Q: What does AK13 give for InKCl3 [R3, rhombohedral]?
A: The ε_∞ (isotropic average) is 2.728 and the long-wavelength index of refraction (isotropic average) is 1.652.

Q: What does DFT (PBEsol) give for Sr2PoS [P4/mmm, tetragonal]?
A: The ε_∞ (isotropic average) is 6.027, the long-wavelength index of refraction (isotropic average) is 2.455 and the birefringence Δn (n_e − n_o) is -0.053.

Q: What does DFT (PBEsol) give for Sb2Te5 [Fdd2, orthorhombic] (on the lattice of As2Te5) (remark: doubtful)?
A: The ε_∞ (isotropic average) is 18.16 and the long-wavelength index of refraction (isotropic average) is 4.261.

Q: What does DFT (r2SCAN) give for AlIn3P3As [R3m, rhombohedral] (on the lattice of In3AlP3Sb) (remark: doubtful)?
A: The ε_∞ (isotropic average) is 9.954 and the long-wavelength index of refraction (isotropic average) is 3.155.

Q: What does DFT (PBEsol) give for KSeO4 [P-1]?
A: The ε_∞ (isotropic average) is 2.499 and the long-wavelength index of refraction (isotropic average) is 1.581.

Task: estimate the DFT (PBEsol) result for HfK2Cl2I4 [C2/m, monoclinic] (+2.4% uniaxial strain along [001]).
Answer: ε_∞ (isotropic average) 3.953 and long-wavelength index of refraction (isotropic average) 1.988

Q: What does r2SCAN+D3(BJ) give for Cd2AlNO2 [Cmc21] (remark: doubtful)?
A: The ε_∞ (isotropic average) is 4.845 and the long-wavelength index of refraction (isotropic average) is 2.201.

Q: What does DFT (PBEsol) give for lead monosulfide [P21/m, monoclinic] (remark: doubtful)?
A: The ε_∞ (isotropic average) is 11.41 and the long-wavelength index of refraction (isotropic average) is 3.378.
Experiment gives PbS (Fm-3m) a refractive index of 3.91. Experiment gives PbS (NaCl type, Fm-3m) an electronic permittivity of 17.2 (300 K).

Task: estimate the r2SCAN+D3(BJ)-ATM result for Rh2O3(II)-type gallium sesquioxide (-1% biaxial strain in the (100) plane).
Answer: ε_∞ (isotropic average) 4.179 and long-wavelength index of refraction (isotropic average) 2.044
When unstrained Ga2O3 (C2/m) is measured, the electronic permittivity is 3.7 (square of refractive index). When unstrained Ga2O3 (β, C2/m) is measured, the refractive index is 1.95 (at 589 nm).

Task: estimate the r2SCAN+D3(BJ)-ATM result for Sc2MgSiO6 [R3, rhombohedral].
Answer: ε_∞ (isotropic average) 3.871, long-wavelength index of refraction (isotropic average) 1.968 and birefringence Δn (n_e − n_o) -0.056

Q: What does DFT (PBEsol) give for Ca3SrK2Rb2Sb4 [Fmm2, orthorhombic]?
A: The ε_∞ (isotropic average) is 6.247 and the long-wavelength index of refraction (isotropic average) is 2.499.

Q: What does EV93 give for Ta2SrBa3O9 [P-3m1, trigonal] (+1% biaxial strain in the (0001) plane)?
A: The ε_∞ (isotropic average) is 4.250, the long-wavelength index of refraction (isotropic average) is 2.062 and the birefringence Δn (n_e − n_o) is -0.062.

Q: What does r2SCAN+D4 give for Al2AgCuBr8 [C2, monoclinic]?
A: The ε_∞ (isotropic average) is 3.271 and the long-wavelength index of refraction (isotropic average) is 1.809.

Task: estimate the PBEsol+D3(BJ) result for MgBa2B2O6 [R-3m, rhombohedral].
Answer: ε_∞ (isotropic average) 3.510, long-wavelength index of refraction (isotropic average) 1.873 and birefringence Δn (n_e − n_o) -0.131

Q: What does r2SCAN+D4 give for Na2KRbSeS [Imm2, orthorhombic]?
A: The ε_∞ (isotropic average) is 3.410 and the long-wavelength index of refraction (isotropic average) is 1.847.

Task: estimate the DFT (PBEsol) result for CaRbCsCl2Br2 [I4mm, tetragonal].
Answer: ε_∞ (isotropic average) 2.779, long-wavelength index of refraction (isotropic average) 1.667 and birefringence Δn (n_e − n_o) 0.015